DFT results

(101) surface of α-cristobalite SiO₂ with a single-silanol density of 4.9 nm⁻², C atom (in C8H17N2Ni; bonded to 2 N and C) of the adsorbed product of the step O-H* + Ni(iPr-amd)2 → O-Ni(iPr-amd)* + HiPr-amd (iPr-amd = N,N'-diisopropylacetamidinato), at a coverage of 0.61/nm²; r2SCAN on r2SCAN+rVV10 geometries (remark: the product may have lower forms); Bader effective charge of carbon in the ground state: 1.21 e
Cu_4 adsorbed on Si(100)-(2×1) with every dimer terminated as NH₂–Si–Si–H and all NH₂ ends on the same side of the row, best structure from the search, no reaction with the substrate; rev-vdW-DF2 (remark: the same calculation in r2SCAN+rVV10 missed its lab check; may include a change of the surface itself; an atom lies within the surface; includes a change of depth between the clusters; rests on an intact structure that is metastable against reacting with the surface); fragmentation energy into adsorbed clusters of 2 and 2 atoms: 0.61 eV
3C-SiC [F-43m], Pt on Si's site, 3C polytype, charge +1, spin 1/2, about C1 symmetry, nucleus: Si with 4 C at 1.88 Å, 3.15 Å from the atom with the most spin; HSE (remark: the isotropic part lacks core polarization); ²⁹Si HFC A_xx (principal value of smallest magnitude): -11.0 MHz; ²⁹Si A-tensor principal component of second-largest magnitude: -11.5 MHz; largest-magnitude principal component of A(²⁹Si): -15.8 MHz
amorphous Co50Ta50, melt-quenched, begun with parallel moments; r2SCAN on PBEsol geometries (remark: some moments ended antiparallel, which may not be the lowest order; this functional tends to overestimate metals' moments; a learned potential made the glass); average atomic moment magnitude: 0.26 Bohr magnetons; maximum atomic magnetic moment magnitude: 1.58 Bohr magnetons
WS2, recoiling W atom, 2H polytype, bonded to 6 S, 150-atom cell at 0 K, at r2SCAN+rVV10's lattice, kicked about 3° off [-1010], 38° from pointing at a bonded neighbour, on a line that passes 1.5 Å from the S atom 1.9 Å ahead, one trajectory after a recoil of 32.6 eV; r2SCAN molecular dynamics; number of sulfur vacancies remaining: 0.00; number of tungsten vacancies remaining: 1; final count of defect atoms (interstitials + shifted atoms + antisites): 1; number of replacement atoms (excluding antisites): 0.00; final PKA distance d_final from its starting site: 4.2 angstrom
bare Nb(110), ordered monolayer of the thiol C6H6S (R-SH → RS* + ½ H2, R = phenyl), 4.34 molecules per nm², 2 per cell; optB88-vdW on rev-vdW-DF2 geometries (remark: not checked against measurements; noisy by about 0.05 eV); substrate workfunction (WF) before SAM deposition: 4.71 eV
monolayer HfS2 on a polar monolayer of CuGaP2Se6, √3×√3 on 1×1 cells, rotated by 30°, the polar layer strained to fit, the polar layer's dipole away from HfS2, which lies on its side without the Cu; HSE06 on r2SCAN+rVV10 geometries (remark: not checked against measurements); E_VBM(HfS₂) − E_VBM(polar layer): -0.691 eV; top of the HfS₂ valence band referred to the vacuum level under the polar layer: -6.648 eV; CBM of HfS₂ relative to the CBM of the polar layer: -0.519 eV; E_CBM(HfS₂) − E_vac(below the polar layer): -4.553 eV
amorphous In-Zn oxide (In:Zn = 2:1), O atom (bonded to 3 In; to 3 In and 1 Zn without the defect; 3.40 Å from the defect) at interstitial H (charge +1; as a hydroxyl; nearest metals In at 2.6 Å, Zn at 2.6 Å, In at 2.7 Å, In at 2.7 Å and In at 3.0 Å); r²SCAN (remark: not checked against measurements; a learned potential made the glass; includes a lasting rearrangement of the glass; without the cell's charged background, about 0.2 eV higher per unit of positive charge; with the core hole its sign may differ); initial-state O 1s core-level binding energy shift relative to the O average in the defect-free film: -0.15 eV; O 1s BE shift (initial state only, same atom, defective minus pristine): -0.32 eV